DFT results

When a (110) slab of copper gallium telluride (around 8 angstroms thick, outermost tellurium swapped out for sulfur) is calculated with DFT-LDA, the valence band maximum below the vacuum level is 5.14 eV.
Experimentally, KF (Fm-3m) has an ionisation energy of 10.44 eV (photoelectric threshold). We ran HLE17 on the CsCl-type potassium fluoride(110) surface (slab thickness = 9.0 Å) and found that its valence band maximum below the vacuum level is 7.08 eV.
When a sheet of Ca2MnI6 (P-31m) (2 layers) is calculated with SOGGA, the valence band maximum below the vacuum level is 5.88 eV.
We ran HISS on the monoclinic Na2US3(010) surface (C2/m) (slab thickness = 5.9 Å) and found that its valence band maximum below the vacuum level is 5.73 eV.